Computed values

compound; system; functional; remark; change from the bulk in the spacing between cation layers 2 and 3 (counted from the face with the higher vacuum level) [%]; change from the bulk in the spacing between cation layers 4 and 5 (counted from the face with the higher vacuum level) [%]; change from the bulk in the spacing between cation layers 5 and 6 (counted from the face with the higher vacuum level) [%]; change from the bulk in the spacing between cation layers 6 and 7 (counted from the face with the higher vacuum level) [%]
T-phase (P42/nmc) HfO2 (100) film with 8 layers of metal ions and vacuum on both sides; indexed on a 3.6 × 3.6 × 5.2 Å cell, with 4 H2O taken up on each face per 37 Å² cell; r²SCAN+rVV10; "not checked against measurements; it may have no barrier to the lower form; some molecules are loosely bound and turn easily; sensitive to the arrangement of H; only metastable"; 6.5; 3.3; -3.3; 7.7